DFT-r2SCAN predicts that Ti₂K₃O₄F₃ [Fmm2, orthorhombic] has an electronic permittivity of 3.53.
DFT-r2SCAN gives NaAlSi2O6 [P43212] an electronic permittivity of 2.31, a lowest optical vibration of 35 cm⁻¹, a highest vibration at Γ, with the longitudinal shift of 1168 cm⁻¹ and a width of negative permittivity between 770 and 1250 cm⁻¹ of 98 cm⁻¹.
DFT-r2SCAN gives Al₂Lu₃F₁₅ [P2/c, monoclinic] an electronic permittivity of 1.92, a lowest optical vibration at Γ of 21 cm⁻¹ and a highest vibration at Γ, with the longitudinal shift of 700 cm⁻¹.
DFT-r2SCAN predicts that RbIBr₂ [C2/m, monoclinic] has an electronic permittivity of 4.08.